Task: estimate the DFT-PBE result for WNbO4 (space group Cmmm, no. 65).
Answer: formation energy -2.18 eV per atom

Task: estimate the PBE+D3(BJ) result for a 2D sheet of HfZrS3Se (space group Cm, no. 8) (1 layer thick).
Answer: formation energy -1.51 eV per atom

Task: estimate the HSE06@PBE result for In2GeSiO7 (space group Cm, no. 8).
Answer: calculated widest gap near the Fermi level 4.169 eV and calculated gap between filled and empty levels 4.169 eV

Task: estimate the DFT-PBEsol result for the neutral N self-interstitial in Si4N4SeO (space group Cm, no. 8) (30 atoms per supercell) (remark: doubtful).
Answer: largest spin moment on one atom 0.506 μB